| crystal | symmetry | system | functional | remark | result |
|---|---|---|---|---|---|
| gas-phase reaction H2O + SiCl(OSiH3)3 → HCl + Si(OH)(OSiH3)3 | - | second reactant: a molecular model of a chloride; surface modeled: silica | transition-state theory with Eckart tunneling on ωB97M-V//ωB97X-D3(BJ) | not checked against measurements | log10 of the per-collision reaction probability at 100 °C in the high-pressure limit -15.9; log10 of the per-collision reaction probability at 200 °C in the high-pressure limit -13.8; log10 of the per-collision reaction probability at 300 °C in the high-pressure limit -12.3; log10 of the per-collision reaction probability at 400 °C in the high-pressure limit -11.2 |
| amorphous multicomponent oxide with In, Ga and Zn cations in a mole ratio of 2:2:1 | - | O atom (of a hydroxyl; neighbours Ga at 2.02 Å (which has 5 O), Zn at 2.07 Å (4 O), In at 2.48 Å (6 O); H at 0.979 Å; 0.98 Å from the defect) at interstitial H (charge +1; as a hydroxyl; nearest metals Ga at 2.5 Å, Zn at 2.6 Å, In at 2.8 Å, In at 2.8 Å and In at 3.0 Å) | r2SCAN ΔSCF | a learned potential made the glass; without the cell's charged background, about 0.2 eV higher per unit of positive charge | O 1s BE shift vs. mean O BE of the defect-free film 1.70 eV |
| Ru (0001), bare | - | reaction HfCp(NMe2)3 → Hf(C5H5)(NMe2)2* + NMe2* (HfCp(NMe2)3 = (cyclopentadienyl)tris(dimethylamido)hafnium) at a full inhibitor layer of HCOOH (bound by HCOOH → CHO2* + ½ H2; 7.6 per nm²), less one molecule per cell,, 1.57 nm² cell, gas at 10 Pa | transition-state theory on rev-vdW-DF2//r2SCAN+rVV10 | not checked against measurements; an unconfirmed saddle; the inhibitors move aside, over an unknown barrier; with estimated vibrations | log10 of the site-normalised net rate (s⁻¹) at 150 °C, parallel reactions not considered -21.1; log10 of the site-normalised net rate (s⁻¹) at 250 °C, parallel reactions not considered -18.4; log10 of the site-normalised net rate (s⁻¹) at 350 °C, parallel reactions not considered -16.5 |
| Ge(001)-(2×1) with no spectator adsorbates around the reaction site | - | reaction H* + Cl* → HCl(g) (recombinative desorption) at neighbouring atoms of two dimers in one row (Ge-H and Sn-Cl), 2.56 nm² cell | r2SCAN+rVV10 | this method missed its lab check on barriers; the saddle may be that of another motion | activation energy 1.39 eV; energy barrier of the reverse surface reaction, from adsorbed products 0.09 eV; Ea,overall incl. desorption (largest energy increase from any state to a later one) 1.66 eV |
| a-SiO₂ with 4.1 surface OH sites per nm² | - | cell's unreacted O-H bonds (2, held in place) around the step O-H* + (O)2HfCl2* → (O)3HfCl* + HCl (earlier: HfCl4 binds at O-H and loses Cl as HCl, then the grafted group loses Cl as HCl to another O-H), 1.5 nm² cell | PBEsol Born charges | not checked against measurements; one small patch, and a learned potential made the glass; the product may have lower forms; rough, from few k-points | post-reaction IR intensity summed over their stretching modes, with the field perpendicular to the surface 16 km/mol |
| amorphous multicomponent oxide with In, Ga and Zn cations in a mole ratio of 1:1:4 | - | O atom (bonded to 2 In and 2 Zn; 2.93 Å from the defect) at interstitial H (charge -1; as H on metal; nearest metals Zn at 1.7 Å, In at 1.9 Å, Zn at 2.5 Å, In at 2.9 Å and Zn at 3.2 Å) | LAK on r2SCAN geometries | such values missed their lab check; a learned potential made the glass; usually not the lowest form at this charge; the sign means little, as η is near 1 | nuclear quadrupole coupling constant C_Q of ¹⁷O 3.18 MHz |
| CH₂NH₂ surface species on an Al₃Ti(110) slab with aluminum termination | - | - | rev-vdW-DF2 | - | q_ads (Bader) -0.80 e; work-function difference between the surface with and without the adsorbate, one adsorbate per 1.4 nm² -0.48 eV; highest harmonic wavenumber of the adsorbate 3363 cm⁻¹ |
| Ti(cyclo[CCHCHCHCHCH])(C6H6) adsorbed on Si-terminated C49-TiSi2(021) (axes a < c < b) | - | - | optB88-vdW//rev-vdW-DF2 | the same calculation in rev-vdW-DF2 missed its lab check | formation energy, ΔE_form, using solid Ti, CH₄ gas and H₂ gas as references 10.55 eV |
| gaseous Y(vinyl)3 | - | - | PBE0-D3(BJ) | - | d(Y-C), centre to ligand 2.304 Å; IAO atomic charge at the Y centre 1.18 e; QTAIM charge on the central Y 2.01 e |
| initially bare monoclinic HfO2(-111), then modified (added HCl: 3.1 per nm²) | - | recoil ejection of Cl from the surface, kick along the outward normal to the Cl atom, which has 1 Cl-Hf bond to the surface and is outermost, 1.31 nm² cell at 0 K | DFT (r2SCAN) | on a coarse k-mesh that may miss the band edges | theoretical pre-kick E_gap of the slab 4.46 eV |
| a Ga dangling bond (backed by three N) with added OH near the interface of Al2SiO5 on GaN(0001) | - | 0.8 Å into the GaN from interface 1, the Ga face, (0001), of GaN against Al2SiO5 | hybrid DFT (HSE06) | one site in one model; the site was built around H, so may be tight; a lower structure may be missing; the passivant also bonds to other atoms; not checked against measurements | OH-radical binding energy (bound if >0), q = 0 before and after binding 4.17 eV; binding energy (positive if bound) relative to a free OH radical (Fermi level at the VBM of GaN) 1.26 eV; binding energy (positive if bound) relative to a free OH radical (Fermi level at mid-gap of GaN) 2.86 eV; binding energy (positive if bound) relative to a free OH radical (Fermi level at the CBM of GaN) 4.17 eV |
| isolated slab with 5 metal-atom layers built from bulk P42/nmc Hf₀.₅Zr₀.₅O₂ in the (101) orientation | - | indexed on a 3.6 × 3.6 × 5.2 Å cell, Hf and Zr in alternate planes, with 4 × (O added as a peroxide) on each face per 45 Å² cell | r2SCAN+rVV10 | not checked against measurements | relative energy of the parent bulk polymorph, referenced to bulk monoclinic P21/c 94.9 meV per cation |
| diffusion of subsurface S toward the Al-terminated θ-CuAl₂(001) surface | - | 1.4 S atoms/nm², from its most stable site 2.15 to 5 Å deep to that on the surface | BEEF-vdW + harmonic transition-state theory on rescaled rev-vdW-DF2 geometries and vibrations | not checked against measurements; rough, as the saddle is mainly a motion of other atoms | log₁₀ rate constant (s⁻¹) at 200 °C 7.5; log₁₀ rate constant (s⁻¹) at 300 °C 8.5; log₁₀ rate constant (s⁻¹) at 400 °C 9.1 |
| substitutional S on the Se site in freestanding GaSe monolayer | - | - | hybrid DFT (HSE06) | - | favored charge state with the Fermi energy at the gap centre 0.00 e; lone stable charge state 0.00 e |
| cubic Mo | Im3̄m, No. 229 | substrate-free layer, 0.91 nm thick, parallel to the (111) plane, 10 atomic layers | RPBE on rescaled r2SCAN geometries | this method missed its lab check on elements' work functions | electron work function 3.78 eV |
| Si-doped wurtzite AlN with Si on 18.8% of cation sites and charge-compensating vacancies on 6.25% of cation sites | - | stress-free, one quasi-random Al36Si9N48 cell | DFT (r2SCAN) | - | clamped static relative permittivity perpendicular to the c axis 7.96; static dielectric constant along c at fixed strain 9.76 |
| cubic Ag | Fm3̄m, No. 225 | substitutional In-Pt pair (both on Ag sites), 108-site supercell, 4.14 Å apart, on lattice sites 4.11 Å apart, sharing 4 host neighbours | DFT (r2SCAN) | - | d_min(Pt-Ag) 2.88 Å; offset Δr(Pt) from the lattice site 0.02 Å |
| 4H-SiC | - | O_C-P_Si, 4H polytype, charge +1, on the Si site with 4 C at 1.88 to 1.89 Å and the C site with 4 Si at 1.88 to 1.90 Å, atom: O with 3 Si at 1.78 to 1.82 Å, part of the defect | HSE06 ΔSCF on r2SCAN geometries | such values missed their lab check | ΔEB(O 1s) relative to O_C (q = +2) -1.24 eV |
| HF adsorbed on Mo/N-terminated β-Mo2N(001) | - | - | RPBE//rev-vdW-DF2 | the same calculation in rev-vdW-DF2 missed its lab check | adsorption energy E_ads (negative = bound) -0.15 eV |
| the gas-phase dissociative electron attachment e⁻ + Zr(CH2Ph)Cl3 → ZrCl3⁻ + CH2Ph | - | - | PBE0-D3(BJ)//ωB97X-D3(BJ) | not checked against measurements; a ground state's spin is unsure | thermodynamic threshold (T = 0 K) 1.35 eV |
| aqueous cleavage of the Ge-O bond of Ge(OH)3-OH by H2O2 (keeping its O-O bond) | - | 3 further explicit waters, etchant at 1 mol/L, associative path | r2SCAN-D4/SMD//B3LYP-D4 | this method missed its lab check; the change with temperature is unreliable | lg(k/s⁻¹) per bond from Eyring theory at 80 °C and c(etchant) = 1 mol/L 4.7 |
| Sn substituting for one Ta atom at a depth of 1.2 Å in Si-terminated TaSi₂(101̄2) | - | Sn relaxes off the site | rev-vdW-DF2 | this method missed its lab check on pure metals | E_f(Sn_Ta) with μ_Sn from solid α-Sn and μ_Ta from solid Ta 1.48 eV |
| gas-phase dissociative electron attachment e⁻ + Ge(O)Me2 → Ge(O)Me⁻ + CH3 | - | - | PBE0-D3(BJ)//ωB97X-D3(BJ) | not checked against measurements | thermodynamic threshold (T = 0 K) 0.84 eV |
| ZnF₂(110) | - | reaction Zn(NMe2)* + F* + Ga(NMe2)3(g) → Zn(NMe2)2* + GaF(NMe2)2(g) at a top Zn atom (originally bonded to 5 F), 1.65 nm² cell | HSE06-D3(BJ)//r2SCAN+rVV10 | not checked against measurements; a state may be metastable | reaction energy of the ligand's uptake 0.04 eV |